With r2SCAN+rVV10, we obtain for initially adsorbate-free monoclinic ZrO2(-111) after uptake of 5.3 HBr per nm² (1.33 nm² cell) (remark: a rebuilt layer, which a real surface needn't reach; from a provisional projection) a mean Br-Zr ICOHP (added Br bonded to 1 Zr) of -3.13 eV and a mean Br-Zr bond order ICOBI (added Br bonded to 1 Zr) of 0.58.